Computed values

Within PET-OMAD-S+D3(BJ) (machine-learned potential), In5P4Sb (space group Cm) (+1% uniaxial strain along [100]) (remark: without LO-TO splitting) is found to have a maximum zone-center phonon frequency (no LO-TO splitting) of 336 cm-1.